Computed values

orthorhombic Bi6Cu3S10I (#62), at the r2SCAN geometry
functional: G0W0@r2SCAN
calculated VBM–CBM gap: 1.28 eV

tetragonal Sr4As2O (#139), O-on-As antisite, at the chemical potential limit most favorable to the defect
functional: r2SCAN+rVV10 with HSE06 band edges
E_f(q = +1, E_F = E_VBM): 0.62 eV

tetragonal intermetallic Fe2NiAl4 (#139)
functional: r2SCAN + spin-orbit coupling
magnetic anisotropy ΔE: -0.027 meV per magnetic atom

ZrSiTe (P4/nmm), holes
functional: r2SCAN + spin-orbit coupling
remark: The undoped crystal's own electrons and holes change the coefficient by 10 μV/K or more up to 10²¹ per cm³ at 300 K, up to 10²¹ at 600 K and up to 10²¹ at 900 K, and the second set's often at heavier doping and lower temperature too. Those values, of which some even have their sign reversed, hang on the overlap, and on giving electrons and holes the same relaxation time. r2SCAN can close a real gap. HSE06 gives these bands no gap
S (900 K, doping 1e+21 cm⁻³): -2 μV/K